Simulation summary

Within rev-vdW-DF2, the reaction Ti(N(CH3)2)4* → Ti(N(CH3)2)3* + N(CH3)2* on Si-terminated C54-TiSi2(111) precovered with 7.7 CH3 per nm² (1.82 nm² cell) (remark: the barrier may be too high, as the path starts above the reactants' lowest state; the surface itself rearranges; the layer rearranges into a higher form than its reference, and a lower one may exist) is found to have a Ti-N bond length in the transition state (breaking bond) of 3.00 Å, a magnitude of the imaginary frequency at the transition state in the rigid-slab approximation of 52 cm^-1, a net QTAIM charge on the adsorbate in the transition state of -0.23 e and a ZPE correction to the forward barrier of 0.06 eV.